Simulation summary

Calculations on Mo3WS8 (#187) with GFN1-xTB (tight binding) (remark: doubtful: it relaxed to a cell whose proportions differ from the given one's by over 8%) yield an average volume per atom of 17.6 Å³/atom.

Calculations on Sb4SeTe5 (#8) (4 GPa) with PET-OMat-S+D3(BJ) (machine-learned potential) yield an average volume per atom of 27.3 Å³/atom.

Calculations on MgPd3 (#65) with DFT-PBE yield an average volume per atom of 15.6 Å³/atom.

Calculations on CdZnO2 (#156) with PET-OMat-S (machine-learned potential) yield an average volume per atom of 14.6 Å³/atom.